Simulation summary

Al<sub>3</sub>Ga<sub>5</sub>N<sub>8</sub> [P3m1], Si<sub>Ga</sub> defect (site 2 of 5), site fraction 1/15 / PBE / lattice parameter a 3.182 angstrom / lattice constant c 20.69 angstrom / doped-site bond distance d<sub>avg</sub>, averaged over the 4 nearest neighbours 1.791 angstrom / lattice volume change on a per-atom basis -0.006 %